DFT results

## reaction Ru(cod)(CO)3(g) + 2 CH3CH(CH3)OH(g) → Ru(s) + 2 CH3C(CH2)OH(g) + 4 C2H4(g) + 3 CO(g), cod: 1,5-cyclooctadiene
rev-vdW-DF2 results
remark: this method missed its lab check, putting depositions too far uphill
reaction energy without zero-point or thermal corrections: 6.22 eV
reaction free energy at 200 °C with each gas at 1 bar: 0.95 eV
reaction free energy at 300 °C with each gas at 1 bar: -0.03 eV
reaction free energy at 400 °C with each gas at 1 bar: -1.01 eV

## reaction MoCl5(g) → Mo(s) + 5/2 Cl2(g)
r²SCAN+rVV10//rev-vdW-DF2 results
remark: this method missed its lab check, putting depositions too far uphill
reaction energy without zero-point or thermal corrections: 5.58 eV
reaction free energy at 200 °C with each gas at 1 bar: 4.69 eV
reaction free energy at 300 °C with each gas at 1 bar: 4.52 eV
reaction free energy at 400 °C with each gas at 1 bar: 4.35 eV

## reaction 1/2 [RhCl(PF3)2]2(g) + 1/6 (CH3)2NNH2(g) → Rh(s) + 2 PF3(g) + 1/3 HCN(g) + HCl(g)
optB88-vdW//rev-vdW-DF2 results
remark: this method missed its lab check, putting depositions too far uphill
reaction energy without zero-point or thermal corrections: 1.60 eV
reaction free energy at 200 °C with each gas at 1 bar: -0.65 eV
reaction free energy at 300 °C with each gas at 1 bar: -1.06 eV
reaction free energy at 400 °C with each gas at 1 bar: -1.46 eV

## reaction 1/2 [IrCl3]2(g) + 1/2 SiH3N(CH3)2(g) → Ir(s) + 1/2 SiHCl3(g) + 1/2 CH3NCH2(g) + 3/2 HCl(g)
RPBE//rev-vdW-DF2 results
remark: this method missed its lab check, putting depositions too far uphill
reaction energy without zero-point or thermal corrections: -2.30 eV
reaction free energy at 200 °C with each gas at 1 bar: -3.34 eV
reaction free energy at 300 °C with each gas at 1 bar: -3.54 eV
reaction free energy at 400 °C with each gas at 1 bar: -3.73 eV

## reaction MoOCl4(g) + 2 SiCl4(g) + 7 H2(g) → MoSi2(s) + 12 HCl(g) + H2O(g)
r²SCAN+rVV10//rev-vdW-DF2 results
remark: this method missed its lab check, putting depositions too far uphill
reaction energy without zero-point or thermal corrections: 5.49 eV
reaction free energy at 200 °C with each gas at 1 bar: 3.31 eV
reaction free energy at 300 °C with each gas at 1 bar: 2.81 eV
reaction free energy at 400 °C with each gas at 1 bar: 2.33 eV

## the reaction NbH3Cp2(g) + 2 SiH3CH3(g) → NbSi2(s) + 2 CpH(g) + 5/2 H2(g) + 2 CH4(g)
r²SCAN+rVV10//rev-vdW-DF2 results
remark: this method missed its lab check, putting depositions too far uphill
reaction energy without zero-point or thermal corrections: -1.07 eV
reaction free energy at 200 °C with each gas at 1 bar: -3.00 eV
reaction free energy at 300 °C with each gas at 1 bar: -3.41 eV
reaction free energy at 400 °C with each gas at 1 bar: -3.82 eV